DFT results

Crystal  Space group  Case  Theory  Result
NbMo2WS8  Imm2, orthorhombic  -  PBE+D3(BJ)  calculated density 5.715 g/cm³; avg. NN distance r_NN 2.409 angstrom; lattice parameter along the a axis 3.189 angstrom; b-axis length 23.89 angstrom; c 5.531 angstrom; mean distance between the tungsten site and the 6 closest atoms 2.409 angstrom
TiSnS4  P-3m1, trigonal  under biaxial strain of +2.4% in the (0001) plane  PBE+D3(BJ)  total energy per atom referenced to zero strain 10.93 meV/atom; ⟨σ_∥⟩ (tension positive) 3.551 GPa